Simulation summary

Q: What does r²SCAN give for tetragonal TiV5Pd2 (P-4m2)?
A: The lattice parameter along the a axis is 4.812 Å and the c lattice constant is 4.837 Å.

Task: estimate the rVV10 result for monoclinic AlBiSe (P2_1/m).
Answer: bulk modulus 20 GPa

Task: estimate the PBEsol result for a neutral calcium vacancy in rhombohedral CaTiF6 (R-3) (32-atom cell).
Answer: total magnetic moment per cell 2 Bohr magnetons and max. atomic spin moment ms 0.159 Bohr magnetons

Task: estimate the sX-LDA result for monoclinic SnHfBr6 (C2/m).
Answer: computed band gap 2.6 eV

Q: What does HISS give for an ultrathin sheet of monoclinic Nb2Sn3S6Se4 (Cm) (1 layer)?
A: The computed lowest direct bandgap is 0.748 eV.

Q: What does HSE06 give for zinc at the indium position in trigonal Hf4In2BN (P-3m1) (1 in 8)?
A: The N(E) within ~0.4 eV of EF is 0.306 states/eV per atom.

Q: What does r2SCAN+SOC give for the (0001) surface plane of hexagonal Ca3InN3 (P6_3/m) (5.0 Å film)?
A: The electron affinity (EA) is 2.7 eV.

Task: estimate the PBEsol result for a neutral Sb vacancy (10-fold site) in Au5Ag2In6Sb2 (P1) (30-atom cell, from the pure elements) (remark: doubtful).
Answer: energy of formation 1.1 eV

Task: estimate the r²SCAN result for tungsten at the iridium position in A15 V3Ir (1 in 8).
Answer: energy of substitution 2.1 eV

Q: What does r²SCAN give for the (100) surface of BaAuIn3 (I4mm) (9.5 Å film)?
A: The vacuum work function is 3.5 eV.

Q: What does PBEsol give for silicon at the germanium position in a sheet of TaGeTe4 (1 in 6)?
A: The energy of substitution is 0.1 eV.

Q: What does r2SCAN+SOC give for a neutral tantalum vacancy in tetragonal HfTaV2Ge2 (P4mm) (24-atom cell)?
A: The N(E) within ~0.4 eV of EF is 0.508 states/eV per atom.